Relaxed structures from a DFT study of interstitial Ga near the interface of amorphous HfO2 on amorphous In3GaZn2O8

They can include metastable forms and reference structures, such as a clean host or a free molecule. Learned potentials proposed many of the starting structures, and made any amorphous part.

A periodic cell (Ga11Hf40In30O160Zn20, charge +3), relaxed in r2SCAN:
261
Lattice="11 0 0 0 11 0 0 0 26.6804" pbc="T T T"
O 4.394 5.676 0.255
In 1.74 9.277 0.287
O 5.066 0 0.471
O 3.51 8.242 0.627
Ga 0.785 4.084 0.771
O 10.512 5.402 0.932
In 9.651 1.805 1.03
Zn 5.073 1.874 1.094
O 0.441 7.797 1.155
O 7.412 9.678 1.431
O 7.011 5.284 1.529
Zn 6.939 7.424 1.466
O 8.877 7.348 1.588
In 9.639 9.368 1.799
O 0.543 2.611 1.898
O 1.968 5.043 1.949
O 0.713 10.233 1.905
In 3.705 6.481 2.042
In 4.832 9.517 1.954
In 1.813 0.985 2.248
Zn 7.231 0.367 2.4
O 3.568 2.156 2.431
In 8.91 5.285 2.381
Ga 0.782 6.45 2.43
O 9.231 0.364 2.502
O 6.443 2.241 2.507
Zn 5.981 4.078 2.627
O 5.386 7.619 2.717
O 9.146 3.203 2.782
O 3.125 10.396 2.952
Zn 3.044 3.815 3.311
O 2.192 7.333 3.254
O 4.604 5.041 3.47
O 5.774 10.672 3.553
O 10.553 5.909 3.686
In 1.549 9.202 3.737
Zn 4.279 0.857 3.852
O 10.289 9.069 3.891
Zn 7.787 2.44 4.004
In 10.975 3.447 4.033
O 0.691 1.288 4.239
O 7.91 5.634 4.258
In 9.947 0.099 4.551
In 5.748 6.615 4.675
In 9.243 7.373 4.707
O 1.859 3.95 4.791
O 7.279 8.115 4.815
O 8.002 0.684 4.943
In 6.634 9.935 5.366
O 3.482 1.347 5.474
O 7.022 3.106 5.672
O 9.756 3.645 5.664
O 3.833 6.923 5.686
O 1.844 9.264 5.779
Ga 8.055 4.664 5.883
In 1.536 1.212 6.247
In 2.598 5.281 6.236
O 4.736 9.718 6.345
O 6.298 5.527 6.36
O 10.686 0.064 6.516
O 9.87 7.983 6.571
Ga 3.358 8.467 6.563
Ga 4.238 0.422 6.904
Zn 5.47 3.597 6.878
In 7.605 1.447 6.98
Zn 0.323 9.18 7.002
O 7.472 10.37 7.22
O 5.544 1.582 7.413
O 3.796 4.232 7.508
O 8.808 5.344 7.45
O 0.985 5.565 7.458
In 10.557 4.005 7.686
O 2.709 0.323 7.892
O 0.84 2.292 7.93
Ga 9.12 7.084 7.954
O 9.063 2.343 8.091
Zn 6.346 6.078 8.174
O 2.848 8.1 8.301
In 10.297 0.593 8.563
O 6.317 4.094 8.787
O 7.508 7.58 8.752
O 0.486 9.781 8.87
Zn 1.441 6.736 8.977
In 7.008 9.698 9.109
O 10.393 7.044 9.291
Zn 5.39 1.321 9.428
Zn 2.114 1.971 9.368
In 2.619 9.832 9.518
In 4.299 4.469 9.561
O 4.941 10.386 9.6
O 7.261 1.207 9.695
O 9.041 10.044 9.737
In 7.991 3.376 9.755
O 10.026 4.268 9.802
O 5.262 6.435 9.821
O 3.969 2.456 9.899
O 2.633 5.659 10.235
Ga 10.495 8.814 10.261
O 10.417 1.221 10.514
O 1.318 8.018 10.713
O 2.302 0.478 10.75
Ga 9.782 5.931 10.785
In 6.989 7.086 11.002
In 3.74 7.239 11.037
In 8.51 0.582 11.242
O 1.639 2.979 11.209
O 7.983 5.278 11.165
O 6.63 9.117 11.181
O 9.143 7.677 11.343
In 10.588 3.057 11.567
O 3.508 9.171 11.619
Ga 5.121 10.137 11.567
Zn 0.738 0.399 11.829
O 8.478 2.707 11.766
In 3.546 1.932 11.945
O 4.043 4.087 12.097
In 2.022 4.814 12.107
O 10.792 9.71 12.081
O 5.421 0.898 12.242
O 10.859 5.27 12.185
O 5.355 6.799 12.539
In 1.335 8.37 12.781
Zn 8.048 4.234 12.888
O 10.796 1.532 13.142
In 9.112 8.817 13.101
O 8.073 10.735 13.055
Ga 4.987 5.126 13.236
O 2.534 6.603 13.247
O 2.605 1.018 13.608
O 5.176 9.855 13.671
O 6.403 4.136 13.809
O 10.695 7.547 13.9
O 1.214 3.961 13.972
Zn 5.83 8.055 14.011
O 7.693 7.768 14.109
Hf 6.349 0.409 14.193
Zn 3.366 10.369 14.335
O 9.181 4.656 14.407
Hf 10.97 5.628 14.362
Zn 9.73 0.751 14.628
Hf 1.136 2.064 14.659
O 2.198 8.791 14.713
O 4.325 5.31 14.991
O 5.215 1.954 15.078
Hf 3.138 6.973 15.312
O 8.059 0.459 15.407
O 0.453 10.987 15.367
Zn 8.277 6.754 15.561
O 10.371 2.455 15.668
Hf 5.809 3.917 15.75
O 4.866 7.999 15.722
O 1.481 5.931 15.855
O 2.428 2.35 16.217
O 5.826 10.728 16.155
O 9.979 5.987 16.276
O 3.118 10.666 16.339
O 7.471 2.829 16.416
Hf 9.217 3.918 16.4
O 6.993 5.44 16.387
Hf 1.315 9.734 16.576
Hf 4.294 1.226 16.764
O 7.614 7.964 17.098
Hf 5.82 8.97 17.244
Hf 7.785 0.94 17.306
O 4.566 3.48 17.327
O 2.486 7.814 17.307
O 10.802 8.277 17.381
O 0.133 4.132 17.565
Hf 0.604 6.394 17.642
O 9.532 10.648 17.614
Hf 2.018 3.311 17.884
O 5.843 1.287 18.165
O 8.63 4.621 18.263
Hf 7.067 6.017 18.349
Hf 9.059 8.793 18.346
O 9.214 2.007 18.359
O 5.266 7.353 18.398
O 1.358 10.62 18.464
O 7.283 10.108 18.594
O 3.327 1.878 18.674
O 2.171 5.181 18.739
O 4.591 9.842 18.754
O 0.836 2.144 19.08
Hf 3.469 8.106 19.135
Hf 10.547 0.481 19.171
Hf 5.153 3.03 19.338
Hf 10.116 3.646 19.389
O 5.978 4.811 19.392
O 10.652 5.785 19.55
O 8.36 7.128 19.5
O 1.406 7.695 19.761
Hf 2.581 0.533 20.039
O 10.018 9.502 19.994
Hf 6.125 10.962 20.11
O 6.736 2.128 20.183
Hf 1.509 5.742 20.641
O 3.674 6.694 20.571
O 4.512 1.029 20.739
O 2.936 9.582 20.742
O 9.876 1.834 20.775
O 8.718 4.193 20.856
O 0.753 0.108 20.98
O 4.275 3.692 21.111
O 0.509 3.946 21.063
Hf 9.273 6.17 21.152
Hf 0.7 9.019 21.238
O 7.771 0.244 21.44
Hf 8.07 2.377 21.572
O 5.847 9.51 21.561
O 2.336 1.897 21.663
O 0.114 6.895 21.913
Hf 4.458 5.584 22.001
Hf 0.415 2.106 22.141
O 8.136 7.62 22.053
O 6.475 5.339 22.451
O 2.392 5.588 22.491
Hf 8.05 9.567 22.539
Hf 4.097 2.124 22.575
Hf 4.046 9.175 22.591
O 1.995 8.552 22.83
O 10.137 9.393 22.75
O 4.106 0.115 23.138
O 6.386 2.359 23.051
O 9.027 5.454 23.105
O 4.73 7.327 23.251
O 9.14 2.426 23.376
O 4.37 4.062 23.637
O 0.645 0.637 23.723
O 0.549 3.263 23.826
Ga 6.267 4.098 23.814
Hf 7.472 6.684 23.817
Hf 1.408 6.834 23.783
O 7.259 8.68 24.212
O 8.598 10.831 24.241
Hf 9.808 4.216 24.493
O 3.232 1.98 24.552
Hf 10.505 10.17 24.639
Hf 7.646 1.587 24.724
O 3.901 9.217 24.79
O 6.161 0.24 24.878
O 0.044 5.856 24.934
O 5.933 5.751 24.963
O 2.862 6.208 25.018
O 7.706 3.691 25.061
Hf 4.113 0.175 25.246
O 0.607 8.456 25.231
Hf 1.135 1.824 25.316
O 8.517 6.275 25.506
Hf 4.537 7.359 25.51
Hf 3.713 4.268 25.603
Hf 7.278 9.847 26.064
O 10.779 0.529 26.169
O 10.434 3.122 26.178
O 9.289 9.124 26.194
O 5.243 3.152 26.314
O 2.067 3.462 26.308
O 2.355 0.274 26.367
Hf 10.119 7.106 26.362
Zn 6.653 4.685 26.491
O 6.119 8.197 26.491
O 7.963 1.072 26.62

A periodic cell (Ga11Hf40In30O160Zn20, charge +3), relaxed in r2SCAN:
261
Lattice="11 0 0 0 11 0 0 0 26.6804" pbc="T T T"
O 5.23 3.13 0.037
In 1.706 9.269 0.235
O 4.395 5.764 0.296
O 4.37 0.543 0.583
Ga 6.144 1.306 0.639
O 3.54 8.386 0.629
Ga 0.806 4.108 0.718
Zn 3.555 2.308 0.804
O 10.409 5.485 0.868
In 9.649 1.863 1.003
O 0.313 7.829 1.114
O 6.645 10.369 1.149
O 7.03 5.343 1.387
Zn 6.82 7.371 1.628
In 9.847 9.351 1.823
O 0.781 10.296 1.825
O 0.483 2.676 1.932
Zn 5.704 4.003 1.941
O 1.9 5.104 1.896
In 3.662 6.571 2.022
In 4.735 9.679 1.982
O 8.65 7.625 2.253
O 9.206 0.262 2.437
O 6.309 2.118 2.394
In 8.833 5.291 2.384
Ga 0.695 6.468 2.378
In 1.616 1.016 2.605
O 3.306 2.28 2.692
O 9.053 3.202 2.758
O 5.275 7.729 2.79
Zn 7.301 0.191 2.853
O 3.057 10.464 3.123
O 2.111 7.35 3.19
O 4.644 5.024 3.263
Zn 2.988 4.034 3.462
O 10.513 5.856 3.64
O 5.666 10.635 3.739
Zn 4.298 0.992 3.877
Zn 7.588 2.557 3.889
In 1.634 9.157 3.938
O 10.442 9.141 3.961
In 10.877 3.577 4.054
O 7.854 5.625 4.258
O 0.517 1.41 4.364
In 9.116 7.453 4.549
In 9.886 0.095 4.629
In 5.687 6.515 4.646
O 7.928 0.667 4.843
O 1.763 4.012 4.881
O 7.145 8.056 4.947
O 3.394 1.317 5.506
In 6.516 9.854 5.527
O 6.97 3.078 5.623
O 9.69 3.697 5.701
O 3.783 6.869 5.73
Ga 7.991 4.665 5.88
O 1.851 9.107 5.967
In 1.472 1.321 6.33
O 6.205 5.441 6.35
In 2.538 5.266 6.376
O 9.793 7.966 6.466
O 4.678 9.684 6.527
O 10.68 0.055 6.56
Ga 3.384 8.365 6.733
In 7.569 1.473 6.937
Zn 5.415 3.561 6.897
Ga 4.154 0.419 6.951
Zn 0.226 9.139 7.029
O 7.523 10.405 7.234
O 5.512 1.545 7.393
O 8.679 5.356 7.484
O 0.898 5.608 7.514
O 3.735 4.151 7.568
In 10.469 4.037 7.723
O 2.627 0.373 7.929
Ga 9.057 7.12 7.894
O 0.782 2.361 7.981
O 9.023 2.323 8.082
Zn 6.427 6.008 8.164
O 2.958 8.047 8.514
In 10.242 0.573 8.6
O 7.461 7.626 8.699
O 6.312 4.009 8.773
O 0.466 9.747 8.884
Zn 1.337 6.706 9.07
In 6.989 9.722 9.129
O 10.302 7.054 9.256
Zn 5.39 1.313 9.444
Zn 2.053 2.04 9.43
In 2.568 9.91 9.528
In 4.327 4.422 9.615
O 4.889 10.394 9.596
O 7.254 1.165 9.714
In 7.978 3.343 9.788
O 9.992 4.255 9.816
O 5.328 6.351 9.776
O 9.03 10.041 9.754
O 3.956 2.42 9.906
O 2.655 5.654 10.205
Ga 10.459 8.79 10.291
O 10.41 1.238 10.53
In 3.768 7.342 10.701
O 1.22 7.93 10.737
O 2.265 0.51 10.784
Ga 9.752 5.93 10.781
In 6.972 7.076 11.047
O 6.544 9.084 11.139
O 1.633 3.015 11.199
O 7.96 5.267 11.156
In 8.518 0.581 11.274
O 9.115 7.674 11.348
In 10.594 3.07 11.627
O 3.442 9.148 11.585
Ga 5.072 10.131 11.584
O 8.476 2.698 11.791
Zn 0.717 0.388 11.866
In 3.552 1.942 11.962
O 4.056 4.09 12.057
In 2.04 4.855 12.081
O 10.79 9.697 12.089
O 5.417 0.891 12.226
O 10.855 5.272 12.162
O 5.246 6.829 12.469
In 1.364 8.362 12.789
Zn 8.094 4.261 12.904
O 8.012 10.652 13.008
In 9.119 8.793 13.13
O 10.813 1.524 13.166
Ga 4.987 5.153 13.195
O 2.319 6.521 13.389
O 2.636 1.007 13.606
O 5.172 9.847 13.647
O 6.416 4.17 13.745
O 1.237 3.928 13.929
O 10.692 7.572 13.925
O 7.668 7.647 14.001
Zn 5.816 8.031 13.967
Hf 6.374 0.388 14.179
O 9.264 4.65 14.385
Hf 0.073 5.655 14.355
Zn 3.387 10.372 14.371
Zn 9.819 0.734 14.69
Hf 1.208 2.066 14.674
O 2.246 8.788 14.718
O 5.253 1.947 15.045
O 4.358 5.309 14.961
Hf 3.159 6.961 15.331
O 8.124 0.375 15.363
O 0.538 10.988 15.38
Zn 8.319 6.708 15.498
O 10.45 2.432 15.677
Hf 5.868 3.91 15.697
O 4.907 7.994 15.694
O 1.552 5.856 15.893
O 5.867 10.745 16.144
O 2.519 2.386 16.207
O 10.048 5.975 16.249
O 7.543 2.797 16.309
Hf 9.286 3.896 16.373
O 7.032 5.422 16.36
O 3.178 10.7 16.355
Hf 1.377 9.744 16.62
Hf 4.389 1.229 16.773
O 7.695 7.935 17.021
Hf 5.892 8.946 17.211
Hf 7.884 0.921 17.26
O 4.721 3.449 17.323
O 2.552 7.806 17.299
O 10.87 8.28 17.319
O 0.188 4.113 17.582
Hf 0.65 6.395 17.625
O 9.614 10.667 17.62
Hf 2.061 3.3 17.891
O 6.008 1.294 18.229
O 8.681 4.619 18.205
O 9.279 2.036 18.267
Hf 7.124 5.997 18.32
Hf 9.121 8.8 18.28
O 5.351 7.31 18.362
O 7.335 10.069 18.46
O 1.419 10.599 18.495
O 3.429 1.868 18.647
O 2.26 5.173 18.713
O 4.677 9.798 18.725
O 0.932 2.093 19.071
Hf 3.564 8.073 19.128
Hf 10.556 0.508 19.233
Hf 5.266 2.983 19.337
Hf 10.121 3.641 19.376
O 6.117 4.761 19.431
O 8.403 7.166 19.44
O 10.739 5.859 19.502
O 1.518 7.702 19.74
O 10.173 9.371 19.933
Hf 2.66 0.548 20.023
Hf 6.272 10.966 20.071
O 6.856 2.226 20.419
Hf 1.597 5.749 20.584
O 3.751 6.668 20.586
O 4.619 1.037 20.706
O 9.918 1.932 20.683
O 8.815 4.473 20.735
O 3.01 9.581 20.736
O 0.786 0.109 20.979
O 4.319 3.66 21.05
O 0.585 3.977 20.992
O 8.014 10.881 21.033
Hf 9.383 6.352 21.08
Hf 0.803 9.028 21.181
O 2.392 1.874 21.631
O 5.897 9.541 21.563
Hf 7.567 3.363 21.827
O 0.196 6.966 21.899
Hf 0.426 2.111 21.98
Hf 4.517 5.474 22.034
O 8.05 7.605 22.005
O 6.522 5.082 22.316
Hf 8.049 9.562 22.449
O 2.404 5.616 22.46
Hf 4.157 9.133 22.542
Hf 4.177 2.165 22.564
O 2.091 8.566 22.847
O 10.121 9.39 22.754
O 8.982 5.463 23.047
O 4.15 0.086 23.098
O 6.269 2.236 23.171
O 8.978 2.582 23.172
O 4.983 7.249 23.158
O 4.195 4.074 23.549
O 0.517 0.682 23.634
Hf 7.264 6.557 23.63
O 0.533 3.233 23.733
Hf 1.484 6.855 23.71
O 7.118 8.617 24.166
O 8.486 10.836 24.245
Hf 9.832 4.204 24.378
O 3.258 1.963 24.549
Hf 7.624 1.756 24.563
Hf 10.484 10.245 24.571
O 4.074 9.15 24.716
O 0.055 5.88 24.841
O 5.813 5.705 24.974
O 2.941 6.251 24.996
Hf 4.007 0.139 25.13
Hf 1.117 1.867 25.201
O 8.054 3.652 25.226
O 0.52 8.474 25.193
O 6.095 0.347 25.288
O 8.436 6.418 25.432
Hf 3.984 4.367 25.484
Hf 4.633 7.365 25.538
O 2.107 0.029 25.866
Hf 7.296 9.698 25.885
O 10.618 0.677 26.085
O 10.671 3.229 26.137
Zn 7.138 4.997 26.217
Hf 10.151 7.088 26.175
O 9.224 9.127 26.341
O 2.301 3.405 26.403
O 7.884 1.448 26.636
O 6.232 8.118 26.597

A periodic cell (Ga11Hf40In30O160Zn20, charge +2, net moment 1 μB), relaxed in r2SCAN:
261
Lattice="11 0 0 0 11 0 0 0 26.6804" pbc="T T T"
O 5.219 3.126 0.026
In 1.713 9.264 0.239
O 4.383 5.758 0.29
O 4.351 0.545 0.553
Ga 6.13 1.3 0.633
O 3.547 8.37 0.611
Ga 0.793 4.108 0.717
Zn 3.536 2.306 0.805
O 10.395 5.479 0.852
In 9.641 1.852 1.005
O 0.322 7.816 1.106
O 6.626 10.368 1.13
O 7.017 5.33 1.382
Zn 6.819 7.362 1.621
In 9.854 9.345 1.825
O 0.752 10.329 1.756
O 0.471 2.673 1.916
O 1.893 5.104 1.894
Zn 5.702 3.988 1.957
In 3.661 6.555 2.028
In 4.728 9.665 1.985
O 8.652 7.611 2.225
O 9.19 0.255 2.429
O 6.288 2.101 2.389
In 8.827 5.287 2.378
Ga 0.7 6.475 2.388
In 1.593 1.007 2.618
O 3.294 2.276 2.689
Zn 7.296 0.17 2.849
O 9.037 3.199 2.754
O 5.279 7.717 2.783
O 3.046 10.449 3.105
O 2.12 7.349 3.2
O 4.638 5.014 3.269
Zn 2.977 4.022 3.472
O 10.511 5.853 3.639
O 5.664 10.619 3.739
Zn 4.302 0.99 3.854
Zn 7.582 2.54 3.884
In 1.654 9.148 3.99
O 10.457 9.125 3.955
In 10.865 3.583 4.057
O 7.851 5.625 4.257
O 0.495 1.438 4.371
In 9.12 7.455 4.55
In 9.891 0.08 4.633
In 5.692 6.508 4.645
O 7.928 0.666 4.85
O 1.759 4 4.903
O 7.146 8.046 4.962
O 3.396 1.311 5.488
In 6.531 9.853 5.532
O 6.966 3.08 5.619
O 9.687 3.718 5.718
O 3.799 6.863 5.752
Ga 7.989 4.668 5.881
O 1.871 9.074 6.021
In 1.473 1.359 6.322
In 2.539 5.266 6.378
O 6.205 5.436 6.357
O 9.791 7.979 6.476
O 10.697 0.058 6.572
O 4.694 9.684 6.551
Ga 3.413 8.352 6.766
Ga 4.157 0.424 6.931
In 7.577 1.476 6.922
Zn 5.413 3.562 6.89
Zn 0.231 9.143 7.045
O 7.533 10.41 7.247
O 5.516 1.545 7.396
O 8.664 5.366 7.499
O 0.903 5.614 7.528
O 3.732 4.141 7.574
In 10.465 4.049 7.728
O 2.638 0.407 7.929
Ga 9.051 7.131 7.897
O 0.778 2.374 7.993
O 9.016 2.325 8.095
Zn 6.443 6.002 8.166
In 10.249 0.577 8.6
O 2.987 8.052 8.557
O 7.458 7.635 8.717
O 6.312 4.002 8.782
O 0.483 9.749 8.908
Zn 1.331 6.702 9.083
In 6.994 9.738 9.138
O 10.292 7.058 9.263
Zn 5.388 1.317 9.429
Zn 2.063 2.054 9.426
In 2.587 9.943 9.515
In 4.333 4.424 9.611
O 4.878 10.401 9.617
O 7.247 1.151 9.735
In 7.979 3.338 9.792
O 9.994 4.26 9.825
O 5.337 6.348 9.778
O 9.04 10.04 9.767
O 3.963 2.425 9.92
O 2.665 5.653 10.21
Ga 10.467 8.789 10.299
O 10.413 1.241 10.533
In 3.771 7.36 10.666
O 2.273 0.521 10.793
Ga 9.753 5.935 10.788
O 1.2 7.892 10.758
In 6.976 7.084 11.039
O 6.54 9.091 11.146
O 1.636 3.022 11.205
O 7.962 5.271 11.164
In 8.526 0.58 11.28
O 9.115 7.677 11.362
In 10.596 3.074 11.625
O 3.43 9.144 11.599
Ga 5.063 10.133 11.592
O 8.479 2.699 11.797
Zn 0.72 0.39 11.862
In 3.555 1.948 11.969
O 4.055 4.09 12.074
In 2.043 4.864 12.081
O 10.801 9.699 12.1
O 5.415 0.891 12.245
O 10.856 5.274 12.171
O 5.253 6.833 12.472
In 1.377 8.363 12.79
Zn 8.099 4.266 12.906
O 8.02 10.654 13.018
In 9.129 8.796 13.139
O 10.816 1.526 13.167
Ga 4.994 5.159 13.196
O 2.307 6.515 13.41
O 2.64 1.009 13.613
O 6.421 4.173 13.749
O 5.172 9.844 13.653
O 1.241 3.929 13.935
O 10.701 7.577 13.937
O 7.675 7.662 14.02
Zn 5.819 8.029 13.968
Hf 6.375 0.387 14.178
O 9.268 4.655 14.389
Hf 0.083 5.66 14.359
Zn 3.39 10.373 14.372
Zn 9.819 0.734 14.686
Hf 1.208 2.068 14.672
O 2.252 8.789 14.725
O 5.258 1.95 15.049
O 4.363 5.312 14.965
Hf 3.161 6.959 15.337
O 8.124 0.385 15.366
O 0.535 10.985 15.379
Zn 8.328 6.709 15.502
O 10.451 2.43 15.678
Hf 5.87 3.913 15.7
O 4.909 7.994 15.697
O 1.559 5.851 15.904
O 5.867 10.744 16.144
O 2.52 2.387 16.207
O 7.545 2.804 16.312
O 10.054 5.978 16.252
Hf 9.292 3.898 16.372
O 7.03 5.428 16.359
O 3.178 10.703 16.354
Hf 1.379 9.742 16.616
Hf 4.39 1.231 16.773
O 7.696 7.937 17.024
Hf 5.891 8.948 17.212
Hf 7.884 0.926 17.261
O 4.716 3.452 17.322
O 2.554 7.807 17.301
O 10.871 8.283 17.319
O 0.191 4.114 17.58
Hf 0.653 6.398 17.633
O 9.612 10.669 17.617
Hf 2.066 3.304 17.89
O 6.009 1.297 18.226
O 8.684 4.623 18.2
O 9.282 2.039 18.262
Hf 7.128 6.001 18.318
Hf 9.122 8.803 18.281
O 5.353 7.313 18.366
O 7.336 10.072 18.462
O 1.421 10.601 18.488
O 3.43 1.868 18.644
O 2.262 5.177 18.712
O 4.673 9.801 18.718
O 0.936 2.095 19.062
Hf 3.563 8.074 19.131
Hf 10.562 0.51 19.225
Hf 5.267 2.984 19.339
Hf 10.123 3.642 19.374
O 6.117 4.762 19.421
O 8.407 7.168 19.439
O 10.737 5.858 19.498
O 1.514 7.703 19.734
O 10.172 9.379 19.93
Hf 2.665 0.547 20.021
Hf 6.274 10.968 20.075
O 6.859 2.231 20.415
Hf 1.595 5.751 20.587
O 3.745 6.666 20.584
O 4.622 1.04 20.7
O 9.923 1.928 20.673
O 8.812 4.469 20.726
O 3.011 9.579 20.728
O 0.791 0.107 20.97
O 4.319 3.663 21.046
O 0.585 3.978 20.983
O 8.011 10.888 21.04
Hf 9.381 6.347 21.083
Hf 0.801 9.029 21.182
O 5.894 9.537 21.549
O 2.393 1.876 21.621
Hf 7.566 3.367 21.832
O 0.194 6.965 21.893
Hf 0.426 2.107 21.977
Hf 4.51 5.475 22.042
O 8.053 7.603 22
O 6.517 5.083 22.311
O 2.397 5.617 22.46
Hf 4.16 9.129 22.54
Hf 8.063 9.559 22.45
Hf 4.177 2.165 22.565
O 10.131 9.389 22.743
O 2.091 8.565 22.837
O 8.974 5.456 23.035
O 4.148 0.084 23.085
O 4.989 7.248 23.143
O 6.266 2.234 23.162
O 8.977 2.579 23.162
O 4.192 4.071 23.547
O 0.509 0.688 23.613
Hf 7.259 6.558 23.631
O 0.529 3.237 23.72
Hf 1.478 6.86 23.718
O 7.122 8.618 24.152
O 8.495 10.831 24.233
Hf 9.826 4.201 24.378
O 3.252 1.96 24.536
Hf 7.622 1.744 24.557
Hf 10.498 10.241 24.573
O 4.081 9.145 24.703
O 0.046 5.878 24.83
O 5.808 5.706 24.969
O 2.938 6.254 24.984
Hf 3.994 0.134 25.121
Hf 1.106 1.871 25.19
O 8.04 3.648 25.206
O 0.521 8.459 25.18
O 6.094 0.334 25.261
O 8.433 6.406 25.42
Hf 3.978 4.362 25.489
Hf 4.628 7.363 25.547
O 2.079 -0.001 25.802
Hf 7.296 9.696 25.879
O 10.595 0.693 26.051
O 10.665 3.233 26.12
Zn 7.13 4.985 26.215
Hf 10.145 7.086 26.175
O 9.228 9.123 26.315
O 2.29 3.409 26.388
O 7.87 1.446 26.625
O 6.243 8.108 26.579
